We ran Tersoff (force field) on 21R-carborundum [R3m, no. 160] (+1.2% strain applied along the [1-100] axis) and found that its strain energy is 2.069 meV atom⁻¹ and its uniaxial tensile stress (negative in compression) is 5.332 GPa.
We ran r2SCAN meta-GGA on Sr2AuO2Br [R-3m, no. 166] and found that its formation energy per atom is -2.25 eV per atom.
We ran GGA-PBEsol on zirconium(IV) selenide (ZrSe2) [C2/m, no. 12] and found that its elastic-constant Debye temperature TD is 261.4 K.
When ordered Hf0.5Ti0.5Al [P4/mmm, no. 123] ([001]–[110] shear strain: +1.5%) is calculated with PET-MAD-S 1.6 (machine-learned potential), the strain energy is 1.327 meV atom⁻¹ and the shearing stress is 1.555 GPa.
When Al5P2As2Bi [R3m, no. 160] is calculated with r²SCAN+SOC, the electronic DOS in a window of about ±0.2 eV centered on the Fermi energy is 0.065 states/eV per atom.
We ran HSE06 hybrid DFT on L12 Ni3Fe ((001) biaxial strain, ε = -1.2%) and found that its electronic DOS in a window of about ±0.2 eV centered on the Fermi energy is 0.188 states/eV per atom, its electron spin polarization in an energy window around EF is 14.85 %, its maximum spin magnetic moment on a single atom is 3.562 μ_B, its strain energy is 2.884 meV atom⁻¹ and its mean in-plane normal stress in the tension-positive convention is -3.346 GPa. In experiments on unstrained Ni3Fe (Pm-3m), the ordered moment is 3 μB (for Fe, ordered alloy, approximate value, neutron scattering).
When ScGaAlN3 [Imm2] is calculated with GGA-PBEsol, the calculated bandgap is 1.60 eV.
When Cd2MgSe2Te [Immm, no. 71] (same cell size and shape as Pb2MgSe2Te) is calculated with HSE06 hybrid DFT, the electronic DOS in a window of about ±0.2 eV centered on the Fermi energy is 0.041 states/eV per atom.